* cubic Rh (space group Fm-3m), decohesion at a (111) layer of interstitial helium atoms, 4.0 He per nm² or 1 per 4 primitive cells of the plane, neutral cell, cut between atomic planes 2.19 Å apart: RPBE on rescaled r2SCAN geometries (remark: not checked against measurements; may be of another magnetic state) change in the rigid work of separation per He atom (from the pure crystal's) -3.28 eV, peak traction (in rigid separation, estimated at r2SCAN's peak opening) 13.2 GPa, relative change in the peak traction (from the pure crystal's, estimated at r2SCAN's peak opening) -55.8 %